Simulation summary

At the PBEsol level, neutral antisite tin on the platinum sublattice (SnPt) (site 3 of 4) in Bi1 Pt9 Sn2 in P4/mmm (simulation box of 24 atoms) shows a near-Fermi-level density of states (DOS, window half-width ≈ 0.4 eV) of 0.627 states/eV per atom.
At the HSE06 level, Ba2 Ga1 Pd1 Rh1 in P4/nmm shows a near-Fermi-level density of states (DOS, window half-width ≈ 0.4 eV) of 0.346 states/eV per atom.